First-principles data

1. W₂CoNi (I4/mmm): DFT-r2SCAN (remark: doubtful) volume 13 Å³ per atom